Calculated properties

With SCAN+rVV10, we obtain for epsilon-Ag3Sn (Pmmn) a DOS within ~0.2 eV of E_F of 0.247 states/eV per atom.
With r²SCAN, we obtain for ordered Sc0.5Ga0.5N (P4/nmm) a formation energy from the elements of -1.16 eV per atom.
With GGA-PBEsol, we obtain for BaAl2AuZn (I4mm) a DOS within ~0.2 eV of E_F of 0.541 states/eV per atom, an arithmetic mean of the Voigt and Reuss shear moduli of 30.43 GPa, a polycrystalline Young's modulus (Hill) of 78.57 GPa, an elastic constant C11 of 107.8 GPa, an elastic constant C12 of 29.72 GPa and an elastic constant C13 of 50.83 GPa.
With r²SCAN, we obtain for CuIn3As2Se2 (P-4m2) a formation energy from the elements of -0.47 eV per atom.
With LDA, we obtain for MgYTeSe (Cm) a DOS within ~0.4 eV of E_F of 0.504 states/eV per atom.
With optB88-vdW, we obtain for CsCl-type PdAl a formation energy from the elements of -0.82 eV per atom. When PdAl (phase not stated) is measured, the formation enthalpy is -39 kcal/mol (298 K).
With PBEsol0, we obtain for InGaZnO4 (R3m) (+2% uniaxial strain along [0001], other dimensions held) a calculated band gap of 3.48 eV. As measured, unstrained InGaZnO4 (R-3m) has a band gap of 3.5 eV (single crystal).
With r²SCAN, we obtain for CsHO (Cmc2_1) ((001) in-plane biaxial strain of +3%, no out-of-plane cell relaxation) a calculated band gap of 4.27 eV.
With PET-OMat-S (machine-learned potential), we obtain for In4PAs2Sb (R3m) a cell volume per atom of 30.5 A^3/atom.
Calculations on LuSeF (P4/nmm) with HSE yield a calculated band gap of 1.96 eV.
With GGA-PBEsol, we obtain for WTi3N4 (Pmm2) a calculated band gap of 0.00 eV.
With HSE, we obtain for Li2In2TeSe3 (C2) a calculated band gap of 2.38 eV.
With GGA-PBEsol, we obtain for Rb2MgI4 (I4/mmm) an electron effective mass of 0.70 mₑ.
With GGA-PBEsol, we obtain for PtZnAg2 (P-6m2) (remark: without LO-TO splitting) an ω_max(Γ) of 205 cm-1.
With LDA, we obtain for Hg5SSe3Te (R3m) a formation energy from the elements of -0.22 eV per atom.
With LDA, we obtain for rutile SnO2 (pressurized to 4.5 GPa) a lowest Γ-point phonon frequency excluding acoustic modes (imaginary reported as negative) of 71.41 cm-1.